First-principles data

| Formula | Symmetry | Theory | Shear modulus [GPa] | Young's modulus [GPa] |
|---|---|---|---|---|
| V3C2 | R-3c | GGA-PBEsol | 136 | 350 |
| Ba3YPd4 | P21/m | r²SCAN | 16 | 41 |
| CrCoB | Pnma | r²SCAN | 154 | 376 |
| AgInSnSe2S2 | Imma | r²SCAN | 22 | 59 |
| Rb2Ir3O8 | R-3m | r²SCAN | 32 | 83 |
| ScGaW3O12 | P213 | GGA-PBEsol | 24 | 60 |
| CuPt7Sn8Te8 | P1 | r2SCAN+rVV10 | 48 | 124 |
| Ru4B3 | P63mc | r²SCAN | 177 | 447 |